Computed values

Within HSE06 ΔSCF on r²SCAN+rVV10 geometries, a surface Hf atom (bonded to 6 O, and to O of the adsorbate; 2.3 Å below the adsorbate-free surface's top heavy atom; one of 2 alike) beside intact adsorbed acetone on am-HfO2 with a surface OH concentration of 6.7 per nm² (θ = 0.84 nm⁻²) (remark: its lab check passed, but had no case like this; one small patch, and a learned potential made the glass; a bond of the surface opens; less sure for a transition metal in a compound) is found to have a core-level Hf 4f7/2 binding-energy shift (relative to the substrate's own line) of 0.43 eV.